Computed values

Compound; Case; Functional; Remark; net growth per cycle (GPC) of Si at 100 °C [atoms/nm²]; net growth per cycle (GPC) of Ti at 100 °C [atoms/nm²]; net growth per cycle (GPC) of Si at 200 °C [atoms/nm²]; net growth per cycle (GPC) of Ti at 200 °C [atoms/nm²]; net growth per cycle (GPC) of Si at 300 °C [atoms/nm²]; net growth per cycle (GPC) of Ti at 300 °C [atoms/nm²]
thermal ALD of TiSi2 on Si-terminated C49-TiSi2(021) (axes a < c < b) from TiCpCl3, then SiH4, then H2; doses: 10 Pa for 2 s then 100 Pa for 10 s then 100 Pa for 10 s, with 5 s purges; a mean-field microkinetic model on RPBE//rev-vdW-DF2 (worse than guessing on published processes); "this model missed its lab check; the model has no sink for the precursor's carbon, so any that stays limits growth; some by-products' volatility is assumed; no growth of TiSi2; that may be false, as this functional puts deposition too far uphill"; 0.00; 0.00; 0.00; 0.00; 0.017; 0.00